Relaxed structures from a DFT study of the step HfCl4 → HfCl3* + Cl* on bare W(110)

They can include metastable forms, forms that only their symmetry keeps from distorting, and reference structures, such as a clean host or a free molecule. Many lattices were held, and may come from another functional. Learned potentials proposed many of the starting structures, and made any amorphous part.

A slab (4 Cl, 1 Hf and 64 W atoms), relaxed in r2SCAN+rVV10 with the first 32 atoms held:
69
Lattice="10.9511 0 0 -3.6504 10.3248 0 0 0 21" pbc="T T F"
W 0.913 1.291 4.75
W 3.65 1.291 4.75
W 6.388 1.291 4.75
W 9.126 1.291 4.75
W 0 3.872 4.75
W 2.738 3.872 4.75
W 5.475 3.872 4.75
W 8.213 3.872 4.75
W -0.913 6.453 4.75
W 1.825 6.453 4.75
W 4.563 6.453 4.75
W 7.301 6.453 4.75
W -1.825 9.034 4.75
W 0.913 9.034 4.75
W 3.65 9.034 4.75
W 6.388 9.034 4.75
W 0 0 6.985
W 2.738 0 6.985
W 5.476 0 6.985
W 8.213 0 6.985
W -0.913 2.581 6.985
W 1.825 2.581 6.985
W 4.563 2.581 6.985
W 7.301 2.581 6.985
W -1.825 5.162 6.985
W 0.913 5.162 6.985
W 3.65 5.162 6.985
W 6.388 5.162 6.985
W -2.738 7.744 6.985
W 0 7.744 6.985
W 2.738 7.744 6.985
W 5.475 7.744 6.985
W 0.912 1.29 9.209
W 3.645 1.295 9.228
W 6.383 1.293 9.234
W 9.117 1.296 9.221
W 0.017 3.862 9.226
W 2.723 3.872 9.209
W 5.485 3.868 9.222
W 8.225 3.876 9.208
W -0.9 6.442 9.223
W 1.828 6.454 9.216
W 4.575 6.466 9.187
W 7.304 6.453 9.216
W -1.824 9.029 9.212
W 0.911 9.027 9.206
W 3.64 9.036 9.227
W 6.392 9.043 9.22
W 9.999 2.56 11.346
W 9.113 5.149 11.347
W 3.68 5.198 11.346
W 0.003 7.759 11.343
W -0.917 10.291 11.341
W 7.285 10.303 11.337
W 1.815 2.535 11.449
W 7.318 2.582 11.401
W 4.511 2.66 11.396
W 6.397 5.17 11.363
W 5.467 7.724 11.358
W 8.217 7.725 11.36
W 2.742 7.765 11.366
W 1.827 10.318 11.395
W 4.605 10.282 11.372
W 0.925 5.171 11.472
Cl 5.814 1.691 13.289
Hf 2.856 4.236 13.79
Cl 1.84 2.045 13.982
Cl 0.768 5.45 14.037
Cl 4.435 4.702 15.446

A slab (4 Cl, 1 Hf and 64 W atoms), relaxed in rev-vdW-DF2 with the first 32 atoms held:
69
Lattice="10.9511 0 0 -3.6504 10.3248 0 0 0 21" pbc="T T F"
W 0.913 1.291 4.75
W 3.65 1.291 4.75
W 6.388 1.291 4.75
W 9.126 1.291 4.75
W 0 3.872 4.75
W 2.738 3.872 4.75
W 5.475 3.872 4.75
W 8.213 3.872 4.75
W -0.913 6.453 4.75
W 1.825 6.453 4.75
W 4.563 6.453 4.75
W 7.301 6.453 4.75
W -1.825 9.034 4.75
W 0.913 9.034 4.75
W 3.65 9.034 4.75
W 6.388 9.034 4.75
W 0 0 6.985
W 2.738 0 6.985
W 5.476 0 6.985
W 8.213 0 6.985
W -0.913 2.581 6.985
W 1.825 2.581 6.985
W 4.563 2.581 6.985
W 7.301 2.581 6.985
W -1.825 5.162 6.985
W 0.913 5.162 6.985
W 3.65 5.162 6.985
W 6.388 5.162 6.985
W -2.738 7.744 6.985
W 0 7.744 6.985
W 2.738 7.744 6.985
W 5.475 7.744 6.985
W 0.912 1.29 9.218
W 3.646 1.295 9.237
W 6.382 1.294 9.242
W 9.117 1.297 9.23
W 0.017 3.863 9.235
W 2.724 3.872 9.219
W 5.486 3.868 9.231
W 8.225 3.875 9.218
W -0.9 6.442 9.233
W 1.827 6.453 9.226
W 4.575 6.466 9.195
W 7.304 6.452 9.227
W -1.824 9.028 9.222
W 0.911 9.027 9.214
W 3.638 9.035 9.236
W 6.391 9.043 9.231
W 7.315 2.578 11.422
W 9.999 2.558 11.37
W 4.502 2.662 11.419
W 9.116 5.149 11.371
W 3.678 5.201 11.367
W 6.401 5.17 11.383
W 5.469 7.725 11.382
W 8.218 7.727 11.385
W 0.006 7.757 11.365
W 2.744 7.767 11.389
W -0.916 10.289 11.362
W 1.83 10.32 11.418
W 4.607 10.285 11.392
W 7.288 10.304 11.364
W 1.81 2.538 11.466
W 0.93 5.168 11.492
Cl 5.803 1.7 13.325
Hf 2.869 4.222 13.817
Cl 1.817 2.036 13.998
Cl 0.778 5.453 14.053
Cl 4.497 4.723 15.424

A slab (4 Cl, 1 Hf and 64 W atoms), relaxed in PBEsol with the first 32 atoms held:
69
Lattice="10.9511 0 0 -3.6504 10.3248 0 0 0 21" pbc="T T F"
W 0.913 1.291 4.75
W 3.65 1.291 4.75
W 6.388 1.291 4.75
W 9.126 1.291 4.75
W 0 3.872 4.75
W 2.738 3.872 4.75
W 5.475 3.872 4.75
W 8.213 3.872 4.75
W -0.913 6.453 4.75
W 1.825 6.453 4.75
W 4.563 6.453 4.75
W 7.301 6.453 4.75
W -1.825 9.034 4.75
W 0.913 9.034 4.75
W 3.65 9.034 4.75
W 6.388 9.034 4.75
W 0 0 6.985
W 2.738 0 6.985
W 5.476 0 6.985
W 8.213 0 6.985
W -0.913 2.581 6.985
W 1.825 2.581 6.985
W 4.563 2.581 6.985
W 7.301 2.581 6.985
W -1.825 5.162 6.985
W 0.913 5.162 6.985
W 3.65 5.162 6.985
W 6.388 5.162 6.985
W -2.738 7.744 6.985
W 0 7.744 6.985
W 2.738 7.744 6.985
W 5.475 7.744 6.985
W 0.912 1.289 9.193
W 3.646 1.295 9.213
W 6.381 1.294 9.215
W 9.118 1.297 9.204
W 0.018 3.862 9.21
W 2.723 3.873 9.192
W 5.486 3.869 9.206
W 8.226 3.876 9.19
W -0.899 6.44 9.208
W 1.828 6.454 9.2
W 4.575 6.467 9.17
W 7.304 6.451 9.2
W -1.824 9.028 9.196
W 0.911 9.027 9.188
W 3.639 9.035 9.21
W 6.392 9.043 9.204
W 9.996 2.555 11.315
W 9.115 5.148 11.314
W 3.681 5.203 11.312
W 6.402 5.171 11.328
W 5.47 7.728 11.328
W 8.218 7.727 11.327
W 0.007 7.759 11.31
W 2.746 7.769 11.334
W -0.918 10.285 11.309
W 4.608 10.282 11.337
W 7.287 10.302 11.309
W 1.811 2.534 11.417
W 7.316 2.577 11.366
W 4.498 2.664 11.371
W 0.932 5.17 11.44
W 1.831 10.319 11.363
Cl 5.816 1.698 13.217
Hf 2.857 4.203 13.739
Cl 1.752 2.061 13.905
Cl 0.785 5.439 13.957
Cl 4.417 4.664 15.406
